Computed values

orthorhombic Ca2SO in Pmma, no. 51 | MACE-MPA-0 (machine-learned potential) (remark: without LO-TO splitting) | highest zone-center phonon 356 cm⁻¹
Ca2LaPt2PdCd3 in Amm2 | PET-OMat-S (machine-learned potential) (remark: without LO-TO splitting) | highest zone-center phonon 176 cm⁻¹
Hg8SSe7 in P3m1 | Stillinger-Weber (force field) (remark: without LO-TO splitting) | highest zone-center phonon 333 cm⁻¹
CsK5P2 in P3m1 | PET-OMat-S (machine-learned potential) (remark: without LO-TO splitting) | highest zone-center phonon 155 cm⁻¹
rhombohedral MnNiF6 in R-3, no. 148 | MACE-MPA-0 (machine-learned potential) (remark: without LO-TO splitting) | highest zone-center phonon 585 cm⁻¹
tetragonal Hf2CuAs4 in P-4m2, no. 115 | PET-MAD-S 1.6 (machine-learned potential) (remark: without LO-TO splitting) | highest zone-center phonon 247 cm⁻¹
hexagonal BaPtS3 in P6_3/mmc, no. 194 | PET-OMat-S (machine-learned potential) (remark: without LO-TO splitting) | highest zone-center phonon 351 cm⁻¹
rock-salt TaC | MACE-MPA-0 (machine-learned potential) (remark: without LO-TO splitting) | highest zone-center phonon 448 cm⁻¹
cubic TiMnRhGe in F-43m, no. 216 | BLYP (remark: without LO-TO splitting) | highest zone-center phonon 224 cm⁻¹
tetragonal Y3Ru2Au in P4/mmm, no. 123 | PBEsol (remark: without LO-TO splitting) | highest zone-center phonon 214 cm⁻¹
trigonal ordered Zn0.375Hg0.625Se0.5Te0.5 in P3m1, no. 156, Cm atomic arrangement with 50% mixed pairs | PET-MAD-S 1.6 (machine-learned potential) (remark: without LO-TO splitting) | highest zone-center phonon 205 cm⁻¹
orthorhombic Ga5Al2N7 in Imm2, no. 44, Imm2 atomic arrangement with 29% mixed pairs | PET-OMAD-S (machine-learned potential) (remark: without LO-TO splitting) | highest zone-center phonon 749 cm⁻¹
TaW2SiMo2 in I4/mmm | PET-OMat-S (machine-learned potential) (remark: without LO-TO splitting) | highest zone-center phonon 266 cm⁻¹
trigonal Pb3F4Br2 in P-3m1, no. 164 | PBEsol (remark: without LO-TO splitting) | highest zone-center phonon 296 cm⁻¹
tetragonal Ni4FeAl5 in P4/mmm, no. 123 | MACE-MPA-0 (machine-learned potential) (remark: without LO-TO splitting) | highest zone-center phonon 334 cm⁻¹
CuRhNi2Al2 in Amm2 | MACE-MPA-0 (machine-learned potential) (remark: without LO-TO splitting) | highest zone-center phonon 309 cm⁻¹